Computed values

* alpha-elemental terbium: MS2 (remark: 4f moments left out) spin contribution to the Tb magnetic moment 0.00 μ_B [experiment: ordered moment 9.5 μB (hcp, for Tb, neutron diffraction)]